Formula & Symmetry & Functional & Remark & E$_{form}$ [eV/atom] \\
\hline
RbKF$_2$ & R$\bar{3}$m, No. 166 & RPA@r2SCAN & - & -2.89 \\
BaMg$_3$O$_4$ & Pm$\bar{3}$m, No. 221 & vdW-DF2 & - & -2.46 \\
IrAsS & Pca2$_1$, No. 29 & r²SCAN & - & -0.72 \\
NaBSiS$_4$ & I$\bar{4}$, No. 82 & GGA-PBEsol & - & -0.71 \\
InGa$_2$B$_2$Sb$_5$ & R3m, No. 160 & WC & doubtful: it includes the strain energy of another functional's geometry & 0.29 \\
Mg$_2$Zn$_3$S$_3$Se$_2$ & Cm, No. 8 & GGA-PBEsol & - & -0.96 \\
MgLiAgTiSe$_4$ & I$\bar{4}$, No. 82 & HSE06 & - & -1.09 \\
Ag2Al & Cmc21 & MACE-MPA-0 (machine-learned potential) & - & -0.05 \\